{"formula": "(101) surface of α-cristobalite SiO₂ with 4.9 Q³ silanols/nm²", "case": "band of the O-H stretch of OH bonded to Hf (the higher in wavenumber of 2 such; one mode per cell) at the reacting site after the step Hf-O-H* + SiH(NMe2)3 → Hf-O-SiH(NMe2)2* + HNMe2 (earlier: HfCl4 binds at O-H and loses Cl as HCl, then H2O replaces the grafted group's Cl with OH, releasing HCl (three times)), cell area 1.6 nm²", "xc": "r2SCAN+rVV10", "remark": "the product may have lower forms", "average length of the stretching bonds [Å]": 0.956, "longitudinal Cartesian force constant between the bonded atoms [eV/Å²]": 52.5}